First-principles data

formula & space group & system & method & remark & highest optical phonon frequency at Γ [cm-1] \\
\hline
trigonal C$_2$MoSi & P3m1 & +2.4% biaxial strain in the (0001) plane & PBE & without LO-TO splitting & 736 \\
In2SeS & - & sheet & PBEsol & without LO-TO splitting & 273 \\